First-principles data

At the PBEsol level, Lu2AlGaO6 (Cm) (remark: doubtful) shows a directional harmonic mean hole mass ⟨1/mh*⟩⁻¹ of 1.335 m_0.
According to r²SCAN, K2H4PN (Pm) (remark: doubtful) has a directional harmonic mean hole mass ⟨1/mh*⟩⁻¹ of 7.319 m_0.